DFT results

Task: estimate the GGA-PBEsol result for Au substituting for Cu (site 2 of 2) in Cu3Zn (space group I4/mmm) (1 in 24).
Answer: substitution energy -0.1 eV